DFT results

[optB88-vdW//rev-vdW-DF2] RhF2* + H* → RhF* + HF* on RhAl(110) (Al/Rh termination) (remark: this method puts whole depositions too far uphill): energy change of the surface reaction, each species adsorbed on its own = 1.33 eV
[r2SCAN+rVV10//rev-vdW-DF2] c-[CH(O)CHCHCHCHCH]* + O* → c-[CCHCHCH(O)CHCH]* + OH* on Mo(110) (remark: not checked against measurements): energy change of the surface reaction, each species adsorbed on its own = 1.21 eV